First-principles data

amorphous InGaZnO4 with a low mass density of 5.24 g cm⁻³, Zn atom (neighbours O at 1.91, 1.93 and 2.08 Å; H at 1.61 Å; nearest metal Zn at 2.83 Å; 1.61 Å from the defect) at interstitial H (charge -1; as H on metal; nearest metals Zn at 1.6 Å, Zn at 1.7 Å, Ga at 3.0 Å, In at 3.1 Å and Zn at 3.1 Å) by r²SCAN (remark: such values missed their lab check; a learned potential made the glass; usually not the lowest form at this charge; includes a lasting rearrangement of the glass) => quadrupole coupling C_Q of ⁶⁷Zn 21.8 MHz, field-gradient asymmetry η 0.16